Heusler Co2MnSi (Fm-3m), pair: Mn Si
functional: PET-OMATPES, in a cluster expansion on structures that the potential relaxed and DFT didn't
disordering temperature from a cluster expansion fitted to a machine-learning potential: 3400 K
complete disordering temperature (MLIP-based cluster expansion): 3540 K
antisite fraction at 1000 K from an MLIP-based cluster expansion: 0.0 %
E_ord (MLIP-CE): 95 meV atom⁻¹